First-principles data

Formula & Case & Method & Remark & Molecular adsorption energy (negative if bound) [eV] \\
\hline
bare TiN(100) & MoCl5 adsorbed on a full inhibitor layer of diethyl disulfide (bound by Et2S2 → 2 C2H5S*; 2.8 per nm²), 1.78 nm² cell & rev-vdW-DF2//r²SCAN+rVV10 & not checked against measurements; its electronic state is in doubt; the adsorbed precursor is ionized, so this holds only at about one per cell & -1.16 \\
amorphous HfO$_2$ with a surface F density of 6.7 nm⁻² & bis(cyclopentadienyl)ruthenium adsorbed, 1.19 nm² supercell & r²SCAN+rVV10 & not checked against measurements; one patch of a glass that a learned potential made; the slab has a lower form & -1.12 \\